DFT results

AgAu$_{3}$Al$_{4}$O$_{8}$ [Imm2]
functional: SevenNet-l3i5 (machine-learned potential)
aggregate shear-wave velocity V$_{S}$: 2.740 km/s
θ$_{D}$ from elastic constants: 405.0 K

ordered Ga$_{0.2}$In$_{0.8}$As$_{0.2}$P$_{0.2}$Sb$_{0.6}$ [Pm]
functional: HSE12
remark: doubtful: it includes the strain energy of another functional's geometry
GaIn$_{4}$As$_{2}$Sb$_{3}$–GaIn$_{4}$P$_{2}$Sb$_{3}$ mixing energy (R3m endmembers as reference): 0.307 meV/atom

SiO$_{2}$ [P2$_{1}$2$_{1}$2$_{1}$]
functional: LDA
remark: doubtful: it includes the strain energy of another functional's geometry
ΔH$_{f}$: -3.0 eV atom⁻¹
experiment: SiO2 (alpha quartz, P3121): formation enthalpy = -910.7 kJ/mol (single crystal, 298.15 K)

TaCoNiSi3 [R3m], (11-20) surface, 3.9 Å film
functional: HSE06
computed band gap E$_{g}$: 0.0 eV